Computed values

| Compound | Case | Functional | Remark | Distance between the arsenic solute and its closest cobalt neighbor [angstrom] | Distance between the arsenic solute and its closest silicon neighbor [angstrom] | Distance between the arsenic solute and its closest nitrogen neighbor [angstrom] | q_Bader of the As solute [e] | Site volume of the As solute from Voronoi tessellation [Å³] |
|---|---|---|---|---|---|---|---|---|
| atom of arsenic in place of silicon at the coincidence boundary between Si-terminated (111) CoSi2 and N-terminated (0001) TaN of the WC structure type | lowest-energy site, one solute atom per 0.86 nm², 7:12 surface unit cell match, twist angle 10.9°, TaN strain -2.2% and -2.2% | r2SCAN | an idealized interface, with no sites tried inside the TaN; a lower structure may exist; the clean interface may be only metastable | 2.24 | 2.59 | 3.01 | -0.25 | 13.9 |